Computed values

BaTiO3 (barium titanate) (Cmm2), V_Ti^× center, (110) biaxial strain ε = +2.4%, 30-atom cell, relative to the pure elements by DFT-PBE => formation energy E_f 13.44 eV
(110)-oriented CrZrN2 surface (P4/mmm), 4.4-Å-thick slab by DFT-PBEsol => average nearest-neighbor distance 2.041 Å, geometric slab thickness excluding atomic radii 2.350 Å, shortest interatomic contact 2.002 Å
YTaO4 (yttrium tantalate) (P21/c) by DFT-PBE => calculated bandgap energy 2.81 eV; vs measured: YTaO4 (phase not stated): optical gap = 5.0 eV (luminescence excitation spectrum)
(11-20)-oriented θ-tantalum nitride surface (P-6m2), 8.9-Å-thick slab by DFT-PBE => average nearest-neighbor distance 2.161 Å, geometric slab thickness excluding atomic radii 7.197 Å, shortest interatomic contact 2.065 Å
FeNbO4 (iron(III) niobate) (Cmmm), (010) surface plane, 6.7-Å-thick slab by DFT-PBEsol (remark: not the ground state) => γ_surf 0.23 J/m^2
CoNiTe2 (P-3m1), Sb_Te center, doped with 16.7% antimony by DFT-PBE => lattice parameter a 3.991 Å, unit cell dimension c 5.259 Å, doped-site bond distance d_avg, averaged over the 6 nearest neighbours 2.639 Å, volumetric strain based on volume per atom -0.987 %
(100)-oriented LiSc surface (P4/nmm), 8.0-Å-thick slab by DFT-PBEsol => DOS within ~0.2 eV of EF 1.212 states/eV per atom
In2H2Cl3F (Fmmm) by DFT-PBE => atomic volume 22.6 Å3/atom
ordered In0.25Ga0.25Al0.5P0.75As0.25 (Cm) by DFT-r2SCAN => static dielectric constant ε0 11.1
ordered Mg0.5Zn0.5O (Cm), V_O^× center (site 3 of 6), 36-atom cell, chemical potentials of the pure elements by DFT-PBEsol => formation energy E_f 4.33 eV
stannite CZTS, Ga_Zn center, substitution level 1/4 by DFT-PBE => lattice parameter a 5.505 Å, unit cell dimension c 10.89 Å, volumetric strain based on volume per atom 0.865 %
CsRbI2 (R-3m) by PBE+D4 => conduction-band effective mass 0.35 mₑ